Simulation summary

compound & space group & functional & formation energy [eV per atom] \\
\hline
Hf4SeS3Te4 & Cm & r2SCAN+D3(BJ) & -1.38 \\
triclinic CuInSnTe3Se & P1 & PET-MAD-S 1.6+D3(BJ) (machine-learned potential) & -0.32 \\